Simulation summary

Within r2SCAN+rVV10, the reaction GaH2* + F* → Ga vacancy + GaH2F(g) at a top Ga atom (originally bonded to 5 F) on GaF3(01-12), fivefold site (2.01 nm² surface cell) (remark: not checked against measurements; a state may be metastable) is found to have a desorption energy of the etch product of 3.02 eV.
Within r2SCAN+rVV10, the reaction Al(acnac)3* → Al vacancy + Al(acnac)3(g) (acnac = 4-iminopent-2-en-2-olate) at a top Al atom (originally bonded to 3 O and 3 F) on fluorinated α-Al2O3(0001) with 15.3 F/nm² (1.37 nm² surface cell) (remark: not checked against measurements; a state may be metastable) is found to have a desorption energy of the etch product of 1.85 eV.